tantalum vanadium carbide (TaV<sub>2</sub>C) (space group Cmcm, No. 63) by WC → calculated electronic band gap 0.00 eV
potassium zirconium oxide (K<sub>2</sub>Zr<sub>2</sub>O<sub>5</sub>) (space group C2/m, No. 12) by HSE06 → calculated electronic band gap 5.27 eV
zirconium aluminum carbide (Zr<sub>5</sub>Al<sub>2</sub>C<sub>3</sub>) (space group R-3m, No. 166) by PET-OMAD-S (machine-learned potential) → ΔH<sub>f</sub> -0.77 eV atom⁻¹
YCoZn4 (space group F-43m), at 5 GPa by r2SCAN → volume 14.6 Å^3/atom